## amorphous InGaZnO4 of low density (4.75 g/cm³), Zn atom (bonded to 4 O; 2.46 Å from the defect) at interstitial H (charge -1; as a hydroxyl; nearest metals Zn at 2.4 Å, Zn at 2.4 Å, Zn at 2.5 Å, Zn at 2.5 Å and Ga at 2.6 Å)
LAK on r²SCAN geometries results
remark: such values missed their lab check; a learned potential made the glass; it may ionize in a larger cell; metals trap two of the electrons, and in HSE06 such forms are almost never as stable as charge +1
⁶⁷Zn quadrupole coupling C_Q (eQV_zz/h): -24.8 MHz